Computed values

With RPBE//rev-vdW-DF2, we obtain for SiH2CH3 coadsorbed with a pre-existing C6H6 adlayer (1.7 per nm²) on Si-terminated C54-TiSi2(111) (slab area 1.82 × 10⁻¹⁴ cm² per cell) (remark: the same calculation in rev-vdW-DF2 missed its lab check on clean surfaces) an E_f [CH4(g)/SiH4(g)/H2(g) reference] of 0.38 eV. With HISS, we obtain for interstitial H near the interface of SiO2 on relaxed Si0.25Ge0.75(001) (d = 1.5 Å from interface 2 into a-SiO2, bonding: 1 O (q = +1), 1 Si (q = -1)) (remark: one site in one model; the H stays a proton, with its electrons on the stack's own atoms; its depth differs with its charge; the same calculation in HSE06 missed its lab check) a defect effective U parameter centered on charge state 0 of 0.38 eV. With r2SCAN+rVV10, we obtain for the reaction HF(g) → F(surface) + 1/2 H2(g) on initially bare W(100), after adsorbing 2.5 F per nm² (0.80 nm² cell) (remark: this method missed its lab check; r2SCAN+rVV10's magnetism here may be an artefact) a ΔE_r averaged over coverage from 0 to this value of -1.97 eV. With PBEsol on HSE06 geometries, we obtain for Ag incorporated on the Al sublattice in 2H-aluminum nitride (charge -1, spin 1/2, about C3v symmetry, nucleus: N with 4 Al at 1.91 Å, 5.19 Å from the atom with the most spin) an isotropic part of the nitrogen-14 hyperfine tensor of 6.73 MHz, a ¹⁴N anisotropic hyperfine constant b (A∥ = a + 2b) of 1.62 MHz, a C_Q(¹⁴N) of 0.23 MHz and a net unpaired spin inside the atomic Voronoi polyhedron of 0.034 electrons. With hybrid DFT (HSE06), we obtain for F on N's site next to Mn on Ga's site in wurtzite GaN [P63mc] (charge +2, spin 2, about Cs symmetry, nucleus: Mn with 3 N at 1.90 to 1.92 Å and 1 F at 2.29 Å, part of the defect and with the most spin) (remark: transition-metal guests' couplings missed their lab check; the orbital term is left out, and may be large) a ⁵⁵Mn isotropic hyperfine coupling constant of -1.94 MHz and a dipolar part T of the ⁵⁵Mn hyperfine interaction (A∥ = a_iso + 2T) of 20.8 MHz. Calculations on CdTe (cadmium telluride) [F-43m] (biaxial tension, ε_xx = ε_yy, σ_zz = 0, z ⊥ (111)) with DFT (r2SCAN) (remark: past the first instability in r2SCAN) yield a relative volume change at 16% biaxial strain of 21.6 %, a relative volume change at 18% biaxial strain of 24.7 %, a relative volume change at 20% biaxial strain of 28.0 %, a relative volume change at 22% biaxial strain of 31.3 %, a relative volume change at 24% biaxial strain of 34.8 % and a relative volume change at 26% biaxial strain of 38.2 %. With hybrid DFT (HSE06), we obtain for an As dangling bond (backed by two Ga and one In) with S in place of the As near the interface of Al2O3 on In0.5Ga0.5As(110) (0.6 Å into the In0.5Ga0.5As from interface 1, the upper (110) face of In0.5Ga0.5As against Al2O3) (remark: one site in one model; one charge is only metastable; the carrier is trapped on other atoms nearby; this method missed its lab check) a (+1/0) charge transition level above the VBM of In0.5Ga0.5As of -0.21 eV. With LAK on r2SCAN geometries, we obtain for Mg-doped InAlP2 (P-4m2, 1.4×10²¹ cm⁻³, 12.5% of In sites substituted) (periodically doped ordered alloy, neutral impurities, r2SCAN cell parameters from before doping, excluding SOC) (remark: the same calculation in HSE06 missed its lab check) a calculated change in E_g on adding as many holes to the undoped host in jellium of 0.048 eV, an optical mass m_opt with the acceptors replaced by host atoms and jellium at the same hole count of 0.740 m_0 and a bare plasma frequency ω_p of the pristine host at equal hole density in a uniform neutralising background of 1.59 eV. Calculations on an excess Nb atom in non-crystalline Ru50Ti50 (largest-void insertion with ionic relaxation, mean of the per-site values) with PBEsol on r2SCAN geometries (remark: the same calculation in r2SCAN missed its lab check; a learned potential made the glass; single hops understate the barrier to diffusion) yield a migration barrier of the lowest-energy single hop, relative to its starting site of 1.32 eV. Calculations on CH2CH2I adsorbed on CH2CHCHCH2-precovered Mo(110) with 1.8 CH2CHCHCH2 per nm² (slab area 1.12 × 10⁻¹⁴ cm² per cell) with RPBE//rev-vdW-DF2 (remark: the same calculation in rev-vdW-DF2 missed its lab check on clean surfaces; an adsorbed state may be short-lived; the layer has a lower arrangement that the search missed) yield an E_f [CH4(g)/HI(g)/H2(g) reference] of 1.85 eV. Calculations on a single Ru adatom on monolayer MoSe2 with r2SCAN+rVV10 (remark: this method missed its lab check on metal adatoms) yield an adsorption energy referenced to the isolated gas-phase atom (negative if bound) of -2.456 eV. With optB86b-vdW on r2SCAN geometries, we obtain for Ge dissolved in TiSi (titanium monosilicide) [Pnma] (chemical-potential range limited by precipitation of the pure elements or by vacancies forming spontaneously, without other compounds as competing phases) (remark: the same calculation in r2SCAN missed its lab check) an activation energy for Si-vacancy-mediated diffusion at equilibrium under Ti-rich conditions, referenced to the most stable site of 4.00 eV and an equilibrium activation energy Q for diffusion via Si vacancies in the Si-rich limit, measured from its lowest-energy site of 5.54 eV. Calculations on the Pt–Sn complex (Pt_Si–Sn_Si) in diamond cubic silicon (charge +1, spin 1/2, about Cs symmetry, nucleus: Si with 3 Si at 2.34 to 2.36 Å and 1 Pt at 2.35 Å, with the most spin) with r2SCAN on HSE06 geometries yield a net unpaired spin inside the atomic Voronoi polyhedron of 0.199 electrons. With r2SCAN+rVV10, we obtain for the band of the antisymmetric deformation of CH3 bonded to Al (2 modes per cell) at the reacting site after the step AlMe3 → AlMe2* + Me* on Ru(0001), with a quarter layer of O in hcp hollows (2×2) (1.0 nm² cell) (remark: such values missed their lab check in r2SCAN+rVV10; the product may have lower forms) a mean harmonic wavenumber weighted by IR intensity of 1431 cm-1 and a harmonic wavenumber after deuteration (H → D) of 1035 cm-1. With r2SCAN+rVV10, we obtain for a surface Ti atom (bonded to 5 O, and to O of the adsorbate; 1.3 Å below the adsorbate-free surface's top heavy atom; one of 2 alike) beside reacted hexafluoroacetylacetone (enol) (split into C5HF6O2 (on Ti) and H (on O)) on TiO2(110) (rutile, clean surface) (coverage 0.87 × 10¹⁴ cm⁻²) (remark: other products may be lower) a smallest bonded Ti–O distance of 1.93 angstrom, a longest Ti-O bond distance of 1.96 angstrom and a substrate–adsorbate bond distance d(Ti–O) of 2.04 angstrom. With DFT (r2SCAN), we obtain for an In atom (bonded to 6 O; 2.65 Å from the defect) (the higher in shift of 2 such) at interstitial H (charge -1; as a hydroxyl; nearest metals Zn at 2.4 Å, In at 2.6 Å, In at 2.6 Å, In at 2.7 Å and In at 2.9 Å) in amorphous In-Zn oxide (In:Zn = 5:1) (remark: not checked against measurements; a learned potential made the glass; metals trap two of the electrons, and in HSE06 such forms are almost never as stable as charge +1; includes a lasting rearrangement of the glass; without the cell's charged background, about 0.2 eV higher per unit of positive charge; with the core hole its sign may differ) an In 1s binding energy shift without final-state effects, relative to the In average in the defect-free film of -0.33 eV and a ΔE_B(In 1s, initial state) with respect to the same site in the defect-free cell of 0.04 eV.